Simulation summary

Formula & Space group & Method & Incompressibility [GPa] \\
\hline
Zr$_4$SiC$_2$ & Cmcm & r2SCAN+rVV10 & 171 \\